DFT results

According to r2SCAN on HSE06 geometries, Ga substituting for Al complexed with Li substituting for Al (GaAl–LiAl) in wurtzite AlN (P6₃mc, #186) (charge 0, spin 1, about Cs symmetry, nucleus: Al with 4 N at 1.87 to 1.91 Å, 4.62 Å from the atom with the most spin, mean of 2 alike) (remark: the isotropic part lacks core polarization) has a ²⁷Al isotropic hyperfine coupling constant of -12.7 MHz and a ²⁷Al anisotropic hyperfine constant b (A∥ = a + 2b) of 0.43 MHz. According to PBEsol on HSE06 geometries, Hf substituting for Al complexed with Si substituting for Al (HfAl–SiAl) in α-Al₂O₃ (charge -1, spin 1/2, about C3 symmetry, nucleus: Al with 6 O at 1.85 to 1.98 Å, 4.69 Å from the atom with the most spin, mean of 3 alike) (remark: this charge is never the stable one; the isotropic part lacks core polarization) has a ²⁷Al isotropic hyperfine coupling constant of 13.9 MHz and a ²⁷Al anisotropic hyperfine constant b (A∥ = a + 2b) of 0.47 MHz.